DFT results

r2SCAN+rVV10 gives Mo(CO)6 adsorbed on a free monolayer of MoS2 (coverage 0.72 per nm², intact) (remark: not checked against measurements) an adsorption energy (negative if bound) of -0.37 eV.